OH adsorbed on Mo(110) precovered with 1.7 C6H6 per nm² (1.75 nm² cell) was studied in RPBE//rev-vdW-DF2 (remark: the same calculation in rev-vdW-DF2 missed its lab check on clean surfaces), where its E_form using H2O gas and H2 gas as references equals -0.66 eV.
Within HISS, interstitial H near the interface of SiO2 on relaxed Si0.75Ge0.25(001) (8.6 Å into the Si0.75Ge0.25 from interface 1, bonded to 2 Si at charge +1, bonded to 1 Si at charge -1, Fermi level at the VBM of Si0.75Ge0.25, against H2 molecules) (remark: one site in one model; its depth differs with its charge; not checked against measurements) is found to have a defect formation energy in charge state -1 of 2.39 eV.
Within RPBE//rev-vdW-DF2, C2 on the Al/Co-terminated (110) surface of CoAl at an initial I coverage of 3.3 atoms nm⁻² (surface cell area 0.91 nm²) (remark: the same calculation in rev-vdW-DF2 missed its lab check on clean surfaces) is found to have an E_form using CH4 gas and H2 gas as references of 4.00 eV.
SiH2CH3(ads) on NiSi2(111) (Si-term., 5.2 CH2CHCH2/nm² preadsorbed) (surface cell area 1.15 nm²) was studied in r2SCAN+rVV10//rev-vdW-DF2 (remark: the same calculation in rev-vdW-DF2 missed its lab check on clean surfaces; the surface itself rearranges; the layer has a lower arrangement that the search missed; the search may have missed a lower arrangement of the layer), where its formation energy taking CH4(g), SiH4(g) and H2(g) as reference states equals -0.04 eV and its adsorption energy penalty vs. the clean surface (positive = weaker binding) equals 0.54 eV.